LiBiCl<sub>4</sub> (C2/m, #12) | PBE+D3(BJ) | average distance from the Cl site to its 3 nearest neighbors: 2.674 Å
SnPbCl<sub>4</sub> (P2/m, #10) | rev-vdW-DF2 | average distance from the Cl site to its 3 nearest neighbors: 2.900 Å